{"compound": "cubic potassium tantalate", "system": "Zn(Ta) center, sublattice concentration 1/8", "method": "HSE06", "theoretical maximum bandgap in the neighbourhood of the Fermi energy [eV]": 3.180, "theoretical HOMO-LUMO gap [eV]": 0.000, "lab value": "undoped KTaO3 (perovskite, Pm-3m): band gap = 3.6 eV"}
{"compound": "Co₂Si₃W", "space_group": "No. 115", "system": "neutral v(Co) center, 24-atom simulation cell, with respect to the elemental phases", "method": "HSE06", "remark": "doubtful: it includes the strain energy of another functional's geometry", "formation energy [eV]": 3.63}
{"compound": "Ta5Cr", "space_group": "Cmmm", "method": "HISS+SOC", "theoretical band gap [eV]": 0.00}
{"compound": "CdCuGaS₃", "space_group": "No. 8", "method": "PBEsol", "K_0 [GPa]": 75}